Calculated properties

| crystal | case | functional | remark | ¹¹⁵In nuclear quadrupole coupling constant (C_Q) [MHz] |
|---|---|---|---|---|
| amorphous InGaZnO4 of low density (5.53 g/cm³) | In atom (bonded to 5 O at 2.06 to 2.26 Å), defect-free, quenched sample 1 | r2SCAN with semicore states | such values missed their lab check, which had only other elements; a learned potential made the glass | -170 |